When the (100) surface plane of ZnTe (P4_2/mnm, no. 136) (14.8-Å-thick slab) is calculated with PET-MAD-S 1.6 (machine-learned potential), the surface energy is 0.2 J/m2. Experimentally, ZnTe (F-43m) has a surface energy of 0.56 J/m² ((110) face, fracture energy, fracture experiments).
We ran r²SCAN on the (110) surface plane of Ta5Pt (C2/m, no. 12) (9.5-Å-thick slab) and found that its surface energy is 2.9 J/m2.
We ran r²SCAN on the (10-10) surface plane of Sr2CaAg6 (P6/mmm, no. 191) (14.1-Å-thick slab) and found that its surface energy is 0.8 J/m2.
When the (101) surface plane of MgTiAu4 (P4/mmm, no. 123) (12.7-Å-thick slab) is calculated with HSE12 (remark: doubtful: it includes the strain energy of another functional's geometry), the surface energy is 1.6 J/m2.
When the (001) surface plane of LaO (I-43m, no. 217) (11.1-Å-thick slab) is calculated with TM (remark: doubtful: it includes the strain energy of another functional's geometry), the surface energy is 0.7 J/m2.
We ran vdW-DF-cx on the (10-11) surface plane of Sc6ReO12 (R-3, no. 148) (11.7-Å-thick slab) (remark: doubtful: it includes the strain energy of another functional's geometry) and found that its surface energy is 1.6 J/m2.
We ran r2SCAN+rVV10 on the (110) surface of HfZr2Zn3 (P4/mmm) (11.6 Å film) and found that its surface energy is 2.1 J/m2.
We ran r2SCAN+SOC on the (10-10) surface plane of Sc4RhPd2Ga (R-3m, no. 166) (6.7-Å-thick slab) (remark: doubtful: it includes the strain energy of another functional's geometry) and found that its surface energy is 1.6 J/m2.